| Compound | Symmetry | Theory | Remark | Result |
|---|---|---|---|---|
| Mg-Hf-In compound Mg5HfIn6 | Immm | DFT-r2SCAN | - | total DOS at the Fermi energy calculated with SOC 0.40 per eV per atom |
| La-Mg-Ni-Au compound La2Mg4NiAu | Amm2 | DFT-r2SCAN | - | width of the photon-energy range with hyperbolic dispersion 0.00 eV; avg. Im ε_inter for λ from 800 to 2500 nm 35 |
| Pd-Cu-Au compound PdCuAu | I4mm | DFT-r2SCAN | - | color coordinate L* 82; CIELAB red-green coordinate a* 0.00; b* coordinate in CIELAB colour space 5; CIE 1976 a,b chroma 5 |
| Ca-Sc-Au-In compound CaSc2Au4In | R-3m | DFT-r2SCAN | - | Fermi-level density of states 0.36 per eV per atom |
| cesium telluride (Cs2Te5) | Cmcm | DFT-r2SCAN | - | r2SCAN band gap without spin-orbit coupling 0.56 eV |
| Sc-Fe-Pd-Ga compound ScFePd4Ga2 | P4/mmm | DFT-r2SCAN | - | 3d-projected electron count per Sc site in the occupied bands 1.7; DOS-weighted average of E − E_F over occupied Sc 3d states -3.03 eV; 3d-projected electron count per Fe site in the occupied bands 6.5; DOS-weighted average of E − E_F over occupied Fe 3d states -3.41 eV; 4d-projected electron count per Pd site in the occupied bands 9.3; DOS-weighted average of E − E_F over occupied Pd 4d states -3.67 eV |
| Ba-Rh-Pd compound Ba12RhPd5 | C2/m | r2SCAN+rVV10 | - | Drude plasma frequency 1.98 eV; root-mean-square Fermi velocity 4.40 ×10⁵ m/s; figure of merit ρ_0λ 56.3 ×10⁻¹⁶ Ω m²; lowest free-carrier plasma energy 1.46 eV; highest plasma frequency ω_p in any direction 2.21 eV; ρ_0λ along the best axis 46.7 ×10⁻¹⁶ Ω m² |
| Tm-Ir compound TmIr | Pm-3m | DFT-r2SCAN | 4f levels left out | calculated E_gap with SO coupling 0.00 eV |
| rubidium beryllium scandium selenide (RbBeScSe3) | P21/m | r2SCAN+rVV10 shifted to the HSE06 gap | - | calculated absorption onset relative to the band gap 0.43 eV; E_onset (direct absorption, α = 10/μm) 3.04 eV; direct optical absorption coefficient α at λ = 589 nm 0.00 per μm; limiting efficiency of a 0.5-micrometre-thick solar cell based on the direct absorption spectrum 4.5 % |
| TaFeIr2 | P4/mmm | DFT-r2SCAN | - | Im ε_inter at ħω = 0.5 eV 54; Im ε_inter at ħω = 0.75 eV 43; Im ε_inter at ħω = 1 eV 35; Im ε_inter at ħω = 1.25 eV 27; Im ε_inter at ħω = 1.5 eV 25; Im ε_inter at ħω = 2 eV 25 |
| Na6PdF8 | Fm-3m | DFT-r2SCAN | - | Weiss constant θ -8.3 K |
| magnesium tantalum selenide (MgTa4Se8) | P63/mmc | DFT-r2SCAN | - | total DOS at the Fermi energy calculated with SOC 0.23 per eV per atom |
| Co4GaGe3 | R3 | DFT-r2SCAN | - | Drude plasma frequency 2.72 eV; root-mean-square Fermi velocity 4.24 ×10⁵ m/s; figure of merit ρ_0λ 31.9 ×10⁻¹⁶ Ω m²; lowest free-carrier plasma energy 2.68 eV; highest plasma frequency ω_p in any direction 2.81 eV; ρ_0λ along the best axis 28.7 ×10⁻¹⁶ Ω m² |
| Ca-Pd-Al compound CaPd2Al2 | P4/nmm | DFT-r2SCAN | - | Fermi-level density of states 0.48 per eV per atom |
| Rh-Pt-Al compound Rh4PtAl5 | P4/mmm | DFT-r2SCAN | - | calculated E_gap with SO coupling 0.00 eV |
| Ti-Pd-Zn compound TiPd3Zn2 | P4/mmm | DFT-r2SCAN | metallic, and in good metals electrons carry most of the heat | K/G 2.65; speed of longitudinal sound waves 5.08 km/s; v_t 2.54 km/s; average acoustic velocity 2.85 km/s; Debye temperature T_D 349 K; κ_L,min 0.95 W/(m K) |